Computed values

SrZnAs in C2/m, on the lattice of SrZnP by HSE06 -> computed smallest direct gap 1.393 eV